DFT results

- tetragonal Ti₂CrZn (P4/mmm, no. 123), (110) slab, slab thickness = 4.3 Å: r2SCAN meta-GGA WF 4.21 eV